DFT results

1. BaO$_{9}$Ta$_{7}$ (P4/mmm): r²SCAN density 11.80 g/cm³, mean distance to the nearest neighbour 2.144 Å, lattice constant a 4.191 Å, lattice constant c 12.40 Å, mean distance from the Ta site to its first shell of neighbours 2.102 Å
2. CuPTe3 (Cmc2_1), on the lattice of CuAsTe3: PBEsol density of states within about 0.2 eV of the Fermi level 0.125 states/eV per atom